* amorphous In-Zn mixed oxide with a molar In-to-Zn ratio of 5:1, O atom (bonded to 3 In; 3.84 Å from the defect) at an O vacancy holding one H (charge +1; as H on metal; the missing O was bonded to 4 In; nearest metals In at 2.0 Å, In at 2.4 Å, In at 2.4 Å, In at 2.9 Å and In at 3.4 Å): r2SCAN (remark: such values missed their lab check; a learned potential made the glass) quadrupole coupling C_Q of ¹⁷O 4.92 MHz, field-gradient asymmetry η 0.35
* amorphous Ga-Zn mixed oxide with a molar Ga-to-Zn ratio of 5:1, H atom (neighbours Ga at 1.63 Å (which has 4 O), Ga at 1.65 Å (4 O); nearest O at 2.38 and 2.38 Å) at interstitial H (charge -1; as H on metal; nearest metals Ga at 1.6 Å, Ga at 1.6 Å, Ga at 2.9 Å, Ga at 3.0 Å and Ga at 3.3 Å): LAK on r2SCAN geometries (remark: such values missed their lab check, which had only other elements; a learned potential made the glass; usually not the lowest form at this charge) quadrupole coupling C_Q of ²H 0.129 MHz, field-gradient asymmetry η 0.03
* beta-Ga2O3 (C2/m), C on O's site next to Ge on Ga's site, charge 0, spin 1/2, on the Ga site with 4 O at a mean 1.84 Å and the O site with 3 Ga at a mean 1.87 Å, about C1 symmetry, nucleus: O with 3 Ga at 1.85 to 1.94 Å, 2.96 Å from the atom with the most spin: HSE06 principal ¹⁷O hyperfine value (smallest in size) -6.83 MHz, principal ¹⁷O hyperfine value (middle in size) -6.86 MHz, principal ¹⁷O hyperfine value (largest in size) -20.6 MHz, core-polarization part of the isotropic ¹⁷O hyperfine coupling 3.58 MHz
* amorphous phase of In-Ga-Zn-O with 1:1:4 cation stoichiometry, O atom (bonded to 1 In and 3 Zn; 3.00 Å from the defect) at an O vacancy holding two H (charge 0; as two H on metals; the missing O was bonded to 2 In and 2 Zn; nearest metals In at 2.0 Å, Zn at 2.1 Å, Zn at 2.2 Å, In at 2.9 Å and Ga at 3.1 Å): r2SCAN (remark: such values missed their lab check; a learned potential made the glass) quadrupole coupling C_Q of ¹⁷O 1.96 MHz, field-gradient asymmetry η 0.77
* Y/F co-doped o-Hf0.5Zr0.5O2 (nonpolar Pbcn, Y on 3.12% of cation sites, F on 1.56% of anion sites), zero pressure, one Zr16Hf15YO63F SQS: PBEsol (remark: not checked against measurements) energy relative to the polar Pca21 phase 90.1 meV per formula unit
* wurtzite AlN, sulfur substituting for nitrogen adjacent to lithium substituting for aluminum (S(N)–Li(Al)), charge +2, spin 3/2, about C3v symmetry, nucleus: N with 4 Al at 1.87 to 1.90 Å, 2.91 Å from the atom with the most spin, mean of 6 alike: HSE06 (remark: the ground state is unsure) principal ¹⁴N hyperfine value (smallest in size) 0.05 MHz, principal ¹⁴N hyperfine value (middle in size) 0.06 MHz, principal ¹⁴N hyperfine value (largest in size) 2.22 MHz, core-polarization part of the isotropic ¹⁴N hyperfine coupling -0.65 MHz
* bare monoclinic HfO2(001) substrate, ordered monolayer of the thiol C11H25NS (R-SH → RS* + H*, R = 11-aminoundecyl, H* on a surface anion), 3.79 molecules per square nanometre, with 1 in the computational cell: r2SCAN+rVV10 on rev-vdW-DF2 geometries (remark: not checked against measurements; the surface may rebuild to a lower form) reaction energy per molecule (from the uncoated surface and the gas, negative if favourable) -2.79 eV
* bixbyite In2O3 (Ia-3), As on O's site, net spin 0 μB at charge +3 and 1 μB at charge +2, in a metastable form at charge +3: DD-r2SCAN + one-dimensional multiphonon theory with HSE06 coupling (remark: it has rearranged away from the named sites; a lower electronic state was found; one charge is never the lowest (negative U); one vibration describes it poorly; from an extrapolated curve; other routes probably dominate; such values missed their lab check badly, and real capture can be far faster) direct multiphonon capture cross-section at 300 K (electron capture at charge +3) 3.1e-18 cm²
* HCOOH(a) → COOH(a) + H(a) on Ru(0001) precovered with 1.3 2,3-dimethylbutadiene/nm², 1.59 nm² cell, dmbd: 2,3-dimethylbutadiene: RPBE//rev-vdW-DF2 (remark: not checked against measurements) reaction energy (each species adsorbed separately) -0.63 eV
* short-circuited W(110)/wurtzite Al0.67Sc0.33N(0001)/W(110) capacitor, 8 cation planes thick, ordered alloy with zigzag chains of the rarer cation, bcc W strained to fit the film, abrupt single-domain model, with 2/3 N added for each outermost cation at its top interface, polarized toward the top interface: PBEsol on r2SCAN+rVV10 geometries (remark: not checked against measurements) shift of the top interface's electron barrier from the stoichiometric interface's 0.48 eV
* NiSi(010) (clean surface, Pnma indexing, b = shortest axis), N atom (bonded to 2 C and Ta, and to Ni of the surface) of intact adsorbed Ta(NtBu)(NEt2)3, surface concentration Γ = 0.44 nm⁻²: RPBE ΔSCF on r2SCAN+rVV10 geometries (remark: not checked against measurements; the thin slab distorts; the surface is metastable, as it has a lower form) core-level N 1s binding-energy shift (relative to N bonded to 2 C and Ta in gaseous Ta(NtBu)(NEt2)3, after adding the adsorbate-free surface's work function) 0.32 eV
* Si2N2O (Cmc21), P on Si's site next to P on Si's site, charge 0, C1 symmetry: PBEsol at r2SCAN's lattice bond length P-N (the shortest at the defect) 1.542 Å
* N on O's site near the interface of amorphous SiO2 on amorphous InGaZnO4, 6.5 Å into the amorphous InGaZnO4 from interface 1, at a site bonded to 1 Ga + 1 In + 1 Zn, Fermi level at the VBM of amorphous InGaZnO4, against N2 molecules and O2 molecules: HISS (remark: one site in one model; includes a wider rearrangement of the stack; a lower state of another sort isn't counted; not converged with the cell's size; an unsure charge correction; not checked against measurements) formation energy (charge +5) -8.80 eV
* Si(111), with one OH on each top Si atom, reaction O-H* + AlMe3 → O-AlMe2* + CH4 (first ligand exchange), cell area 1.15 nm²: r2SCAN+rVV10 (remark: this method missed its lab check on barriers) activation barrier (from the adsorbed state) 0.48 eV, transition-state energy (relative to the separated reactants) -0.73 eV, reverse barrier (from the adsorbed products) 1.48 eV
* polar orthorhombic (Pca21) Hf0.5Zr0.5O2 with Ti on 12.5% of the cation sites, clamped to the polar phase's (001) plane at 0% biaxial strain, in its own lowest orientation, one quasi-random Hf14Zr14Ti4O64 cell: r2SCAN+rVV10 volume per cation site 32.94 Å³, mean in-plane stress (positive if tensile) -0.1 GPa
* sublimation Nb2(OiPr)8(OMe)2(s) → Nb2(OiPr)8(OMe)2(g), molecular solid, space group P-1, 1 formula unit in the primitive cell, assumed isostructural with the tantalum analog: rev-vdW-DF2 (remark: this method missed its lab check on differences between like compounds) change in zero-point energy on sublimation -1.8 kJ/mol
* amorphous phase of In-Ga-Zn-O with 10:1:1 cation stoichiometry, O atom (bonded to 2 In and 2 Zn at 2.02 to 2.26 Å), pristine structure from quench run 6: r2SCAN with semicore states (remark: such values missed their lab check; a learned potential made the glass; the sign means little, as η is near 1) quadrupole coupling C_Q of ¹⁷O -2.06 MHz
* amorphous Ga-Zn oxide (Ga:Zn = 1:2), Zn atom (bonded to 4 O; 3.61 Å from the defect) (the lower in coupling of 2 such) at an O vacancy holding two H (charge 0; as two H on metals; the missing O was bonded to 2 Ga and 1 Zn; nearest metals Zn at 1.7 Å, Ga at 2.3 Å, Ga at 2.3 Å, Zn at 3.4 Å and Ga at 3.4 Å): LAK on r2SCAN geometries (remark: such values missed their lab check; a learned potential made the glass) quadrupole coupling C_Q of ⁶⁷Zn -15.6 MHz
* ZB InP, hydrogen at an interstitial site adjacent to magnesium substituting for indium (H(i)–Mg(In)), q = 0, C3v: HSE06 at r2SCAN's lattice (remark: the cell may be too small) bond length H-P (at the defect, 64-site cell, one k-point) 1.409 Å, bond length Mg-H (at the defect, 64-site cell, one k-point) 2.072 Å
* 2H-CdSe (P6₃mc) doped with In at 6.25% of the Cd sites (1.1×10²¹ In per cm³), non-SOC calculation, ordered array of charge-neutral dopants, undoped r2SCAN+rVV10 cell parameters: LAK on r2SCAN geometries (remark: not checked against measurements) Fermi level above the conduction band edge (undoped host with as many electrons in rigid bands) 1.420 eV, density of states at the Fermi level (undoped host with as many electrons in rigid bands) 2.1e+21 per eV per cm³
* hydroxylated (101) face of α-cristobalite SiO2 with 4.9 OH nm⁻² present as single silanols, band of the bend of OH bonded to Si (the higher in wavenumber of 2 such; one mode per cell) at the reacting site after the step O-H* + SiMe3(OEt) → O-SiMe2(OEt)* + CH4, 1.6 nm² surface cell: r2SCAN+rVV10 (remark: not checked against measurements; the product may have lower forms) infrared intensity (per cell, field normal to the surface) 2.8 km/mol
* NiSi2 (Fm-3m), Zn migration by the interstitial mechanism: optB86b-vdW on r2SCAN geometries (remark: not checked against measurements) migration barrier (in all three dimensions) 1.01 eV, solution energy at the highest saddle (against bulk Zn) 4.34 eV
* amorphous In-Ga-Zn oxide (In:Ga:Zn = 1:1:2), In atom (with a share of the trapped electrons; neighbours O at 2.12, 2.18 and 2.50 Å; nearest metal Zn at 2.68 Å; 3.03 Å from the defect) at an O vacancy holding one H (charge -1; as H on metal; the missing O was bonded to 2 In and 2 Zn; nearest metals Zn at 1.9 Å, In at 2.1 Å, Zn at 2.7 Å, In at 3.0 Å and Ga at 3.2 Å): r2SCAN (remark: a learned potential made the glass; metals trap two of the electrons, and in HSE06 such forms are almost never as stable as charge +1) gain of s electrons in the atom's sphere (relative to the same atom without the defect) 0.32
* β-Si3N4(0001) substrate with reactive-site densities of 6.0 NH2/nm² and 6.0 NH/nm², reaction N-SiH(NMe2)2* + NH2 → N-SiH(NH2)(NMe2)* + NMe2 (ligand's substitution by a radical; following N-H* + SiH(NMe2)3 → N-SiH(NMe2)2* + HNMe2; the grafted Si is bonded to one NH of the surface), 1.50 nm² supercell: rev-vdW-DF2//r2SCAN+rVV10 (remark: not checked against measurements; an electron probably moves on adsorption; the surface has already gained unpaired spins) adsorption energy before reaction (negative if bound) -0.71 eV